Computed values

crystal  symmetry  system  lab value  functional  remark  γ_surf [J/m2]
HfTiCo2Sb2  R3m  (11-20) surface, 4.2 Å film  -  GGA-PBEsol  -  1.9
Ni2GaAs (nickel gallium arsenide)  Pmn21  (100) surface plane, 10.4 Å slab  -  vdW-DF2  doubtful: it includes the strain energy of another functional's geometry  0.9
Cr2Tl  I4/mmm  (100) surface, 6.1 Å film  -  GGA-PBEsol  doubtful  1.1
cubic gallium antimonide  -  (110) surface plane, 17.3 Å slab  -  PET-OMAD-S (machine-learned potential)  -  0.5
Mn3Sn intermetallic  P63/mmc  (0001) surface plane, 8.6 Å slab  -  GGA-PBEsol  doubtful: it includes the strain energy of another functional's geometry  1.9
Cu3Au-type PtNi3  -  (111) surface plane, 6.2 Å slab  -  SevenNet-l3i5 (machine-learned potential)  -  2.0
fcc cobalt  -  (001) surface plane, 19.0 Å slab  Co (Fm-3m): mean surface energy = 2.282 J/m² (high temperature, near melting point)  RPBE  doubtful: it includes the strain energy of another functional's geometry  2.2
HfTiSbP  P63mc  (11-20) surface plane, 9.3 Å slab  -  GGA-PBE  -  1.5
full-Heusler TiCo2Sn  -  (110) surface plane, 6.4 Å slab  -  r²SCAN  doubtful: it includes the strain energy of another functional's geometry  2.0
PtTe  R-3m  (11-20) surface, 4.0 Å film  -  WC  doubtful: it includes the strain energy of another functional's geometry  1.0
LiCuPb  P63/mmc  (11-20) surface, 7.0 Å film  -  GGA-PBE  -  0.6
calcium nitride hydride  P-3m1  (10-10) surface plane, 12.0 Å slab  -  GGA-PBEsol  -  0.9
L12 AgPt3  -  (111) surface plane, 6.8 Å slab  -  WC  doubtful: it includes the strain energy of another functional's geometry  1.6
wolframite indium tantalate  -  (001) surface plane, 10.3 Å slab  -  r²SCAN  -  1.5
face-centered cubic barium  -  (111) surface plane, 7.1 Å slab  -  GGA-PBEsol  -  0.4
HfNbC2 (hafnium niobium carbide)  P-6m2  (11-20) surface plane, 8.0 Å slab  -  SevenNet-l3i5 (machine-learned potential)  -  2.6